## Rh3IrGe4 (Pm), neutral C interstitial, 32-atom cell, from the pure elements
DFT-r2SCAN results
defect formation energy: 1.98 eV

## NaRuBi2O6 (R3), neutral Bi vacancy (site 1 of 2), 30-atom cell, from the pure elements
SCAN results
remark: doubtful: it includes the strain energy of another functional's geometry
defect formation energy: 4.22 eV

## TiMoGe4 (C2/m), neutral missing Ge atom (v_Ge) (next to 5 Ge, 3 Mo and 2 Ti), 36-atom cell, chemical potentials of the pure elements
DFT-HSE06 results
remark: doubtful: it includes the strain energy of another functional's geometry
defect formation energy: 2.22 eV

## Sc3C2Sb (P63/mmc), neutral Sc-on-Sb antisite, 36-atom cell, from the pure elements
DFT-r2SCAN results
defect formation energy: 0.94 eV

## CsMg3CdAs3 (Pmm2), neutral Mg-on-Cd antisite (Mg_Cd), 32-atom cell, chemical potentials of the pure elements
PBEsol+D3 results
remark: doubtful: it includes the strain energy of another functional's geometry
defect formation energy: -0.83 eV

## ZrReS4, neutral missing Re atom (v_Re) in a sheet, 36-atom cell, chemical potentials of the pure elements
DFT-r2SCAN results
defect formation energy: 3.47 eV

## Sc6InN7 (R-3), neutral interstitial H (H_i), 28-atom cell, chemical potentials of the pure elements
DFT-PBEsol results
defect formation energy: 1.08 eV

## manganese tungstate (Cmcm), neutral missing O atom (v_O) (3-fold site), 36-atom cell, chemical potentials of the pure elements
r²SCAN+rVV10 results
remark: not the ground state
defect formation energy: 5.67 eV

## W2AgCuAl8 (P312), neutral missing Al atom (v_Al) (next to 1 Ag, 8 Al, 1 Cu and 2 W), 36-atom cell, chemical potentials of the pure elements
DFT-HSE06 results
remark: doubtful: it includes the strain energy of another functional's geometry
defect formation energy: 1.95 eV

## TiTaSn4 (I4/mcm), neutral Sn interstitial (Sn_i), 24-atom cell, chemical potentials of the pure elements
r²SCAN+SOC results
defect formation energy: 2.11 eV

## cobalt(III) chloride, neutral missing Cl atom (v_Cl) in a sheet, 32-atom supercell, Cl-rich conditions
DFT-PBEsol results
defect formation energy: 1.98 eV

## La2Au3ZnGa4 (P-4m2), neutral interstitial H (H_i), 30-atom cell, chemical potentials of the pure elements
DFT-PBEsol results
defect formation energy: -0.17 eV

## Ba4Sc3O10 (I4/mmm), neutral missing O atom (v_O) (site 2 of 4), 34-atom cell, chemical potentials of the pure elements
DFT-r2SCAN results
defect formation energy: -0.35 eV

## ScIrAu2 (P4/mmm), neutral missing Sc atom (v_Sc), 32-atom cell, chemical potentials of the pure elements
DFT-r2SCAN results
defect formation energy: 4.26 eV

## CrSn4Se8 (R-3m), neutral missing Se atom (v_Se) (3-fold site), 26-atom cell, chemical potentials of the pure elements
MACE-MPA-0 (machine-learned potential) results
defect formation energy: 0.68 eV

## Sc3Si5 (P1), neutral missing Sc atom (v_Sc) (10-fold site), 32-atom supercell, Si-rich conditions
DFT-r2SCAN results
defect formation energy: 2.01 eV